## MgCa$_2$Ba (No. 123), (110) surface, film 5.5 angstroms in thickness
hybrid DFT (HSE06) results
DOS near E$_F$ (about ±0.2 eV): 1.129 states/eV per atom

## Nb$_2$ZrC$_2$ (No. 71), (100) surface, film 9.7 angstroms in thickness
hybrid DFT (HSE06) results
DOS near E$_F$ (about ±0.2 eV): 0.310 states/eV per atom

## PdPtSc$_2$ (No. 225), (110) surface, film 13.8 angstroms in thickness
DFT-LDA results
DOS near E$_F$ (about ±0.2 eV): 0.706 states/eV per atom

## ScTi4Ir5 (P4/mmm), (101) surface, 8.7 Å film
DFT (r2SCAN) results
remark: doubtful
DOS near E$_F$ (about ±0.2 eV): 0.638 states/eV per atom

## Ga$_2$ZnPt$_2$ (No. 127), (100) surface, film 13.9 angstroms in thickness
DFT (r2SCAN) results
DOS near E$_F$ (about ±0.2 eV): 0.350 states/eV per atom

## PtCoLa$_2$Ge$_4$ (No. 38), (110) surface, film 7.6 angstroms in thickness
DFT (r2SCAN) results
remark: doubtful
DOS near E$_F$ (about ±0.2 eV): 0.492 states/eV per atom
spin polarization ratio near the Fermi energy: -4.45 %
maximum local spin moment: 1.700 μB

## Zn$_4$ZrHf, slab model of the (100) surface, ~8 Å thick ({11-20} of the parent hexagonal lattice), outermost Zn replaced by Hg
DFT (r2SCAN) results
DOS near E$_F$ (about ±0.2 eV): 0.705 states/eV per atom

## Au5Sn4 (I4/m)
DFT (PBEsol) results
DOS near E$_F$ (about ±0.2 eV): 0.420 states/eV per atom
single-crystal elastic constant C11: 69.60 GPa
single-crystal elastic constant C12: 73.25 GPa
single-crystal elastic constant C13: 63.89 GPa
single-crystal elastic constant C33: 75.81 GPa
single-crystal elastic constant C44: 16.40 GPa

## Hf$_2$CSe MAX phase, (11$\bar{2}$0) surface, film 5.1 angstroms in thickness
hybrid DFT (HSE06) results
remark: doubtful
DOS near E$_F$ (about ±0.2 eV): 0.441 states/eV per atom

## TaNiGa (I4mm)
DFT (r2SCAN) results
DOS near E$_F$ (about ±0.2 eV): 0.486 states/eV per atom
average v$_F$: 4.978 10⁵ m/s

## Zn$_4$Ag$_4$Ba (No. 87), (101) surface, film 8.1 angstroms in thickness
DFT (r2SCAN) results
DOS near E$_F$ (about ±0.2 eV): 0.385 states/eV per atom

## Sc$_3$CP (No. 63), (110) surface, film 6.6 angstroms in thickness
DFT (r2SCAN) results
DOS near E$_F$ (about ±0.2 eV): 0.857 states/eV per atom